Computed values

Formula	Symmetry	System	Functional	Remark	Result
monoclinic (P21/c) HfO2 with Y on 3.12% of the cation sites and Ta on 3.12% of the cation sites	-	stress-free, one quasi-random Hf30YTaO64 cell	HSE06	not checked against measurements	pseudocubic short-axis length 5.133 Å; middle pseudocubic lattice parameter 5.177 Å; longest pseudocubic lattice parameter 5.307 Å
Ge in place of one Cu atom in the top plane of the Cu(100) surface	-	-	rev-vdW-DF2	this method missed its lab check on pure metals	substitutional energy of Ge at the Cu site (μ_Ge and μ_Cu from the pure solids) -0.59 eV; ΔE_seg (this site minus the equivalent site at 5.4 Å depth) -0.58 eV
SnAgLu	No. 186	r2SCAN structure	r²SCAN	-	G/A (ballistic) across (0001) 0.0836 ×10¹⁵ S/m²; G/A (ballistic) across (10-10) 0.136 ×10¹⁵ S/m²; G/A (ballistic) across (11-20) 0.140 ×10¹⁵ S/m²; G/A (ballistic) across (10-11) 0.127 ×10¹⁵ S/m²
diamond (C)	-	300 K, relaxation-time approximation	r²SCAN + Boltzmann transport (3- and 4-phonon and isotope scattering)	-	phonon frequency f_10 at 10% of the accumulated κph 3.0 THz; phonon frequency f_50 at 50% of the accumulated κph 14 THz; phonon frequency f_90 at 90% of the accumulated κph 23 THz
gas-phase reaction Ni(dmamp)2 → Ni(dmamp) + dmamp	-	dmamp: 1-dimethylamino-2-methyl-2-propoxo	ωB97M(2)//PBE0-D3(BJ)	not checked against measurements; a ground state's spin is unsure	bond dissociation enthalpy at 298 K 476.9 kJ/mol
the reaction Si(CH3)(N(C(CH3)(NCH3))(CH3))* → Me-amd* + SiCH3* on Ru(0001)	-	Me-amd: N,N'-dimethylacetamidinate	harmonic transition-state theory on rev-vdW-DF2	this method missed its lab check on barriers	log10 k_fwd (s⁻¹) at 200 °C 10.2; log10 k_fwd (s⁻¹) at 300 °C 10.8; log10 k_fwd (s⁻¹) at 400 °C 11.2; log10 of the reverse rate constant in s⁻¹ at 300 °C, per site at unit coverages 7.2
vacancy-compensated Yb-doped Pca2₁ HfO2, Yb on 12.5% of cation sites and vacancies on 3.12% of O sites	-	stress-free, one quasi-random Hf28Yb4O62 cell	HSE06	not checked against measurements	orientationally averaged ε∞ 4.29
clean RuAl(110) slab	-	Cl atom (bonded to Al and 2 Ru of the surface) of reacted AlCl3 (split into AlCl2 (on Ru) and Cl (on Al and Ru)), coverage 1.00 per nm²	r²SCAN ΔSCF on r²SCAN+rVV10 geometries	its lab check passed, but had no case like this; other products may be lower	binding energy of the Cl 2p3/2 photoemission line (zero at the Fermi level, calibrated using one measured line) 198.84 eV